Within r²SCAN, Ca2MgI6 [P-31m] is found to have a volume per atom of 38.3 Å³/atom. Within r²SCAN, orthorhombic carbon dioxide [No. 60] is found to have a net spin moment of 0.00 μB/atom.